compound; space group; case; theory; remark; result
hexagonal TiB₂ (titanium diboride); P6/mmm; tin at the boron position, rich limits from the elemental reference phases or the onset of spontaneous vacancy formation, neglecting secondary compound phases; PBEsol on r2SCAN geometries; "not checked against measurements; may not be converged with the cell's size"; "Sn impurity formation energy in the Ti-rich limit, referenced to bulk Sn 7.06 eV; Sn impurity formation energy in the B-rich limit, referenced to bulk Sn 8.76 eV"
decomposition of adsorbed OC(O)CFO to adsorbed CFO and adsorbed CO₂ on the Ir(100) surface; -; -; rev-vdW-DF2; not checked against measurements; surface reaction energy ΔE, each adsorbate in its own cell -0.82 eV
Si₂H₆(ads) → 2 SiH₃(ads) on TaSi₂(101̄2) (Si-terminated) with a preadsorbed Cl coverage of 9.2 nm⁻²; -; 1.53 nm² surface supercell; harmonic transition-state theory on r2SCAN+rVV10//rev-vdW-DF2; "the same calculation in rev-vdW-DF2 missed its lab check on clean surfaces' barriers; the surface itself rearranges; the layer rearranges into a higher form than its reference, and a lower one may exist; the layer has a lower arrangement that the search missed; counts from the reactant's rearranged layer; the top may be too high, as its layer is in a higher form than the reactant's; may include a further rebuilding of the surface; the layer is metastable; only an estimate, as no saddle converged"; common logarithm of the rate constant of the back reaction in s⁻¹ per site, at 300 °C and unit coverages -0.3
gaseous In(OiPr); -; name: isopropoxoindium; binary-encounter-Bethe (BEB) theory on G0W0 levels//ωB97X-D3(BJ); not checked against measurements; "total electron-impact ionization cross section Q_ion(10 eV) 0.294 Å²; total electron-impact ionization cross section Q_ion(12 eV) 1.01 Å²; total electron-impact ionization cross section Q_ion(15 eV) 2.62 Å²; total electron-impact ionization cross section Q_ion(20 eV) 5.86 Å²; total electron-impact ionization cross section Q_ion(30 eV) 10.5 Å²; total electron-impact ionization cross section Q_ion(50 eV) 14.4 Å²"
gas-phase abstraction Ru(cod)(CO)3 + O → Ru(cyclo[CH2CH2CHCHCH2CHCHCH])(CO)3 + OH; -; cod: 1,5-cyclooctadiene; transition-state theory with Eckart tunneling on ωB97M-V//ωB97X-D3(BJ); "not checked against measurements; in ωB97M-V at 300 °C it's limited by collisions, so only an upper bound; overstated, as the saddle lies below the reactants; the pair may be trapped as a complex"; "log10 of the reaction efficiency k/k_coll at 100 °C in the high-pressure limit 0.0; log10 of the reaction efficiency k/k_coll at 200 °C in the high-pressure limit 0.0; log10 of the reaction efficiency k/k_coll at 300 °C in the high-pressure limit 0.0; log10 of the reaction efficiency k/k_coll at 400 °C in the high-pressure limit 0.0"
cubic GaAl₃P₄; P4̄3m; boron at the phosphorus position, alloy with ordered site occupancies; r2SCAN; the spin is unsure; "number of unpaired electrons per defect of charge +1 3; number of unpaired electrons per defect of charge 0 2; number of unpaired electrons per defect of charge -1 1; number of unpaired electrons per defect of charge -2 0.0; on-site magnetic moment of B in the +1 charge state, integrated over the PAW sphere 0.67 μ_B; on-site magnetic moment of B in the 0 charge state, integrated over the PAW sphere 0.46 μ_B"
HCHO(ads) → CH₂(ads) + O(ads) on Al-terminated D023-ZrAl₃(110); -; -; rev-vdW-DF2; not checked against measurements; surface reaction energy ΔE, each adsorbate in its own cell -2.00 eV
a-Si₃N₄ slab carrying 4.3 F and 4.3 NH per nm² of surface; -; etch step (*N)3SiF + FNO(g) → (*N)2SiF2 + *N(NO) (FNO breaking the Si-N back bond), site: Si, initial bonds: F 1.58 Å, N 1.73 Å, N 1.77 Å, N 1.80 Å, bond broken: 1.77 Å, cell area: 1.16 nm²; transition-state theory on rev-vdW-DF2//r2SCAN+rVV10; "r2SCAN+rVV10 missed its lab check on barriers; a lower path may exist; its edge-sharing tetrahedra may be unusually reactive; one patch of a glass that a learned potential made; one site of one small amorphous model; the saddle may be that of another motion; the surface is metastable, as it has a lower form"; "base-10 logarithm of the reaction rate in s⁻¹ per unoccupied site, starting from the gaseous reactant at 1 Torr and 25 °C -2.1; base-10 logarithm of the reaction rate in s⁻¹ per unoccupied site, starting from the gaseous reactant at 1 Torr and 250 °C -0.9; base-10 logarithm of the reaction rate in s⁻¹ per unoccupied site, starting from the gaseous reactant at 1 Torr and 600 °C 0.0; log10 of the rate constant in s⁻¹ for reaction from the adsorbed state at 25 °C 2.2; log10 of the rate constant in s⁻¹ for reaction from the adsorbed state at 250 °C 6.1; log10 of the rate constant in s⁻¹ for reaction from the adsorbed state at 600 °C 8.1"
tetragonal CuAl₂ (copper dialuminide); I4/mcm; randomly placed interstitial F atoms, concentration of 6.2 per 100 host sites; PBEsol; -; "RMS atomic displacement from lattice sites 0.18 Å; maximum principal strain of any cell against the equal-volume ideal crystal, uncertainty up to 2 percentage points 2.6 %; average interstitial–Al coordination number 2"
rutile germanium oxide; P4₂/mnm; ruthenium at the germanium position, charge 0, spin 1, about D2h symmetry, nucleus: Ge with 6 O at 1.88 to 1.91 Å, 3.44 Å from the atom with the most spin, mean of 4 alike; PBEsol on HSE06 geometries; -; "CQ(⁷³Ge) 14.2 MHz; net unpaired spin inside the atomic Voronoi polyhedron 0.000 electrons"
Ga DB (N_3 back-bonds) with added O near the Al₂O₃/Al₀.₂₅Ga₀.₇₅N(0001) interface; -; d = 0.8 Å into Al₀.₂₅Ga₀.₇₅N, interface 1: Ga-polar Al₀.₂₅Ga₀.₇₅N(0001)/Al₂O₃; HSE06; "one site in one model; the passivant also bonds to other atoms"; "net spin moment of the cell at charge +1 0.00 μ_B; nearest-neighbour distance of the O atom (O–N), q = +1 1.499 Å; IAO charge of the O atom, charge state +1 -0.50 e"
tetragonal SnO₂ (tin(IV) oxide); P4₂/mnm; cleavage on the (110) plane, rutile phase, oxygen termination on both faces, cut through a 0.75 Å interlayer gap; r2SCAN; -; "rigid decohesion energy at an opening of 0.15 Å 0.162 J/m^2; rigid decohesion energy at an opening of 0.3 Å 0.513 J/m^2; rigid decohesion energy at an opening of 0.45 Å 0.920 J/m^2; rigid decohesion energy at an opening of 0.6 Å 1.321 J/m^2; rigid decohesion energy at an opening of 0.8 Å 1.795 J/m^2; rigid decohesion energy at an opening of 1.05 Å 2.267 J/m^2"
Si₃H₈ adsorbate on Co/Si-terminated CoSi(100) with a preadsorbed iPr-dad density of 0.6 nm⁻²; -; 1.56 nm² cell, iPr-dad: 1,4-diisopropyl-1,4-diazabutadiene; rev-vdW-DF2; "an adsorbate has partly split; an adsorbed state may be short-lived; it may split as it lands"; "shortest Si–Co bond length between adsorbate and surface 2.29 Å; shortest H–Co bond length between adsorbate and surface 1.52 Å; shortest bond between an Si atom of the adsorbate and an Si atom of the surface 2.42 Å; max. Si-H bond length (adsorbate) 1.88 Å; maximum Si–Si bond distance in the adsorbate 2.68 Å"
amorphous Ga-Zn oxide (Ga:Zn = 1:2); -; "Ga atom (bonded to 4 O; 3.62 Å from the defect) at an O vacancy (charge +2; the missing O was bonded to 4 Zn; nearest metals Zn at 1.9 Å, Zn at 2.1 Å, Zn at 2.4 Å, Zn at 3.0 Å and Zn at 3.3 Å)"; r2SCAN; "not checked against measurements; a learned potential made the glass; without the cell's charged background, about 0.2 eV higher per unit of positive charge; with the core hole its sign may differ"; "initial-state chemical shift of the Ga 1s binding energy from its mean in the defect-free film 0.23 eV; initial-state Ga 1s core-level shift (CLS) from the same atom's binding energy in the pristine structure 0.26 eV"
polar orthorhombic HfO₂ (space group 29) with a cation-site Sn fraction of 6.25%; -; (111) film, 0% biaxial strain, Hf₃₀Sn₂O₆₄ SQS cell, homogeneous polarization switching with polar and spacer layers interchanged; LDA; not checked against measurements; "polarization switching barrier 100.2 meV per formula unit; ΔE(reversed − initial), same dopant site occupancy 0.0 meV per formula unit; c-axis spontaneous polarization, half the polarization change on switching 55.7 μC/cm²"
the reaction Cu(hfac)(vtms)(g) + 1/2 chd(g) → Cu(s) + Hhfac(g) + vtms(g) + 1/2 C6H6(g); -; Hhfac: hexafluoroacetylacetone (enol), chd: 1,3-cyclohexadiene, hfac: hexafluoroacetylacetonate, vtms: vinyltrimethylsilane, SiC5H12; r2SCAN+rVV10//rev-vdW-DF2; this method missed its lab check, putting depositions too far uphill; "electronic contribution to the reaction energy -0.06 eV; Gibbs free energy change at 200 °C for gaseous reactants and products each at 1 bar -0.94 eV; Gibbs free energy change at 300 °C for gaseous reactants and products each at 1 bar -1.11 eV; Gibbs free energy change at 400 °C for gaseous reactants and products each at 1 bar -1.28 eV"
the reaction Si3H8* → SiH3SiH2* + SiH3* on Ni/Si-terminated NiSi(010) (axes b < a < c); -; -; harmonic transition-state theory on r2SCAN+rVV10//rev-vdW-DF2; "the same calculation in rev-vdW-DF2 missed its lab check on barriers; a pose with a barely broken bond is lower"; common logarithm of the rate constant of the back reaction in s⁻¹ per site, at 300 °C and unit coverages -2.8
(112̄1) twin boundary in WC-type TaN with interstitial O; -; solute coverage of one atom per 0.66 nm²; PBEsol; not checked against measurements; free-surface minus interface segregation energy per solute atom (Rice-Wang, negative = embrittling), with the most stable site on either fracture surface -4.30 eV
F-terminated bixbyite Y₂O₃(111) (3.1 F nm⁻²); -; reaction Y(HCOO)* + F* + HCOOH(g) → Y(HCOO)2* + HF(g) at a top Y atom (originally bonded to 3 O and 3 F), surface unit cell of 1.94 nm²; ωB97M-V//r2SCAN+rVV10; "not checked against measurements; a state may be metastable"; reaction energy of the ligand's uptake 0.13 eV
the gas-phase ligand exchange Hf(CH3O)2(CH3)2 + Al(CH3)3 → Hf(CH3O)(CH3)3 + Al(CH3O)(CH3)2; -; -; collision-limit rate theory on PW6B95-D3(BJ)//ωB97X-D3(BJ); "not checked against measurements; no saddle was found, and the real rate may be far lower; the pair may be trapped as a complex"; "log10 k∞ at 100 °C (upper limit, k∞ in cm³ molecule⁻¹ s⁻¹) -16.1; log10 k∞ at 200 °C (upper limit, k∞ in cm³ molecule⁻¹ s⁻¹) -14.6; log10 k∞ at 300 °C (upper limit, k∞ in cm³ molecule⁻¹ s⁻¹) -13.6; log10 k∞ at 400 °C (upper limit, k∞ in cm³ molecule⁻¹ s⁻¹) -12.8"
bare InAs(110); -; "etch step *AsH + HF(g) → F (on 1 In) + *AsH-H (HF splitting its H-F bond; once the site has reacted with 1 HF), 1.57 nm² cell"; r2SCAN+rVV10; the product is barely a minimum; final-state length of the newly formed As–H bond 1.53 Å
bare monoclinic HfO2(-111); -; reaction Hf(acac)4* + 4 H* (on O) → Hf vacancy holding 4 H + Hf(acac)4(g) at a top Hf atom (originally bonded to 6 O), 1.31 nm² cell; ωB97M-V//r2SCAN+rVV10; "not checked against measurements; a state may be metastable; crowded by its periodic images"; desorption energy of the volatile etch product 4.52 eV
α-cristobalite SiO₂(101) at a hydroxyl coverage of 4.9 nm⁻² (one OH per silanol Si); -; "reaction Zn-O-H* + LaCp3 → Zn-O-La(C5H5)2* + CpH (next cycle's ligand exchange; following O-H* + ZnMe2 → O-ZnMe* + CH4 and then O-ZnMe* + H2O → O-Zn(OH)* + CH4; the grafted Zn is bonded to one O and one OH of the surface), 1.63 nm² surface cell"; transition-state theory on rev-vdW-DF2//r2SCAN+rVV10; "r2SCAN+rVV10 missed its lab check on barriers; other bonds change too; the products lie above the transition state"; "log10 of the rate constant (s⁻¹) for reaction from the adsorbed state at 100 °C 10.1; log10 of the rate constant (s⁻¹) for reaction from the adsorbed state at 200 °C 10.7; log10 of the rate constant (s⁻¹) for reaction from the adsorbed state at 300 °C 11.2; log10 of the rate constant (s⁻¹) for reaction from the adsorbed state at 400 °C 11.5"
zincite (zinc monoxide); -; sodium–lithium defect pair (Na_Zn–Liᵢ), charge 0, Cs symmetry, atom: the defect's Li, with 3 O, 1 Na and 5 Zn as neighbours; r2SCAN; the structure may be metastable in r2SCAN; "on-site force constant along the stiffest axis (all other atoms fixed) 9.14 eV/Å²; self-force constant along the middle principal axis with the rest of the lattice frozen 5.96 eV/Å²; on-site force constant along the softest direction (all other atoms fixed) 3.72 eV/Å²"